Computed values

## chlorinated rutile TiO2(110), with 2.6 terminal Cl and 2.6 bridging Cl per nm², surface Ti atom (bonded to 5 O, and to O of the adsorbate; 2.6 Å below the adsorbate-free surface's top heavy atom) beside intact adsorbed MeOH, adsorbed at a surface density of 0.87 × 10¹⁴ per cm²
HSE06 ΔSCF on r2SCAN+rVV10 geometries results
remark: its lab check passed, but had no case like this; the substrate's Ti line converged slowly; less sure, as electrons probably drifted into a level that the hole pulls down; less sure for a transition metal in a compound
binding energy offset of the titanium 2p3/2 photoemission peak from the substrate's own peak: 0.10 eV

## H-terminated Ge(110) (one H per surface Ge atom), etch step (*Ge)(*GeH)2Ge• + CF3I(g) → (*Ge)(*GeH)2GeI + CF3(g) (the dangling bond taking I from CF3I), periodic slab with a lateral area of 1.36 nm²
HSE06-D3(BJ)//r2SCAN+rVV10 results
remark: this method missed its lab check on barriers; no saddle was found; semilocal DFT tends to lower or remove radicals' barriers; the barrier from the intact adsorbed state is unknown
overall energy barrier (largest increase from any state to a subsequent one, including desorption): 0.13 eV

## cyclo[C(CH2CH2)CHCHCHCH]_ad + O_ad → cyclo[C(CH2CH)CHCHCHCH]_ad + OH_ad on the (100) surface of Ir
optB88-vdW//rev-vdW-DF2 results
remark: not checked against measurements
reaction energy relative to isolated adsorbed species, without coadsorbate interactions: -0.45 eV

## rhombohedral perovskite lanthanum aluminum oxide, C_{i} migration, path: the lowest for long-range travel, charge -2
HSE06 hybrid DFT results
remark: rough, as the host's stress is far from linear; a rival form or path lies close; not checked against measurements
migration volume (positive if pressure raises the barrier): 4.7 Å³
slope of migration energy vs. tensile biaxial strain in the (001) plane: -115 meV/%
(∂E_m/∂ε)_min over orientations, uniaxial stress along [100], tension positive: -185 meV/%
largest (most positive) strain coefficient of the migration energy among orientations, under uniaxial tension along [100]: 72 meV/%

## bare WC(0001), ending in W, ordered monolayer of the phosphonic acid C12H27O3P (R-PO(OH)2 → RPO3H* + ½ H2, R = dodecyl)
optB88-vdW on rev-vdW-DF2 geometries results
remark: this kind of calculation missed its lab check
SAM packing density with the lowest energy per adsorbate (3.42 vs 3.9 vs 4.55): 4.55 molecules/nm²

## a-Ga-Zn-O (cation ratio Ga:Zn = 5:1), O atom (bonded to 3 Ga; 3.56 Å from the defect) at an O vacancy (charge 0; the missing O was bonded to 3 Ga; nearest metals Ga at 1.3 Å, Ga at 1.4 Å, Ga at 3.0 Å, Ga at 3.2 Å and Ga at 3.5 Å)
r2SCAN meta-GGA results
remark: such values missed their lab check; a learned potential made the glass; includes a lasting rearrangement of the glass
oxygen-17 quadrupolar coupling C_Q: 4.96 MHz
η_Q: 0.86

## single P-for-Se substitution in a freestanding 2H-WSe2 monolayer strained in plane to ε_xx = ε_yy = +2%
HSE06 hybrid DFT results
remark: not checked against measurements
formation energy when neutral (from black P and solid Se): 1.51 eV

## gas-phase silylation SiH(N(CH3)2)3 + Si2H6 → CH3N(CH3)SiH(SiH3)N(CH3)CH3 + SiH3N(CH3)2
PBE0-D3(BJ)//ωB97X-D3(BJ) results
remark: not checked against measurements
enthalpy of the singlet transition state relative to the separated reactants at 298 K: 154.7 kJ mol⁻¹

## elementary reaction cyclo[C(CH2)CCHCHCH]_ads → cyclo[C(CH)CCHCHCH]_ads + H_ads over Si-terminated ZrSi2(021) (axis setting c < a < b)
harmonic transition-state theory on optB88-vdW//rev-vdW-DF2 results
remark: the same calculation in rev-vdW-DF2 missed its lab check on barriers; the barrier may be far too high, as the path may not begin at the reactant's lowest pose
log10 of the forward rate constant in s⁻¹ at 200 °C: 4.8
log10 of the forward rate constant in s⁻¹ at 300 °C: 6.4
log10 of the forward rate constant in s⁻¹ at 400 °C: 7.6
common logarithm of the rate constant of the back reaction in s⁻¹ per site, at 300 °C and unit coverages: 2.2

## the reaction SiCl2N(CH3)2* → SiClN(CH3)2* + Cl* on Sc/Si-terminated ScSi(010) (axes c < a < b)
optB88-vdW//rev-vdW-DF2 results
remark: the same calculation in rev-vdW-DF2 missed its lab check; the saddle has no imaginary mode on a rigid slab
reaction barrier measured from the adsorbed reactant: 0.00 eV

## a-In-Zn-O (cation ratio In:Zn = 1:2), In atom (neighbours O at 2.10, 2.10, 2.12, 2.23 and 2.24 Å; nearest metal Zn at 2.98 Å; 2.97 Å from the defect) at an O vacancy (charge +2; the missing O was bonded to 2 In and 2 Zn; nearest metals Zn at 2.2 Å, Zn at 2.7 Å, In at 2.8 Å, In at 3.0 Å and Zn at 3.1 Å)
r2SCAN ΔSCF results
remark: not checked against measurements; a learned potential made the glass; without the cell's charged background, about 0.2 eV higher per unit of positive charge
ΔE_B(In 3d) with respect to the pristine-film In average: 0.13 eV

## intermetallic Ru2Al3 (space group No. 139), Nb_{Ru} center
PBEsol on r2SCAN geometries results
remark: not checked against measurements
heat of solution of niobium (references: bulk Nb and bulk Ru): 1.66 eV